First-principles data

[PBEsol on HSE06 geometries] ZnGaInO₄ (space group P2/m, no. 10), Mn substituting for Ga, Ga and Zn ordered in rows, charge +1, spin 3/2, about Cs symmetry, nucleus: In with 6 O at 2.15 to 2.33 Å, 3.65 Å from the atom with the most spin: NQCC of ¹¹⁵In = 233 MHz, Voronoi spin population of the atom = 0.004 electrons
[PBEsol on HSE06 geometries] bixbyite In2O3 (space group Ia-3), F on O's site next to a vacancy of In, charge -1, spin 1/2, on the In site with 6 O at a mean 2.19 Å, about C1 symmetry, nucleus: In with 6 O at 2.05 to 2.28 Å, 2.28 Å from the atom with the most spin (remark: this charge is never the stable one; the sign means little, as η is near 1): NQCC of ¹¹⁵In = -175 MHz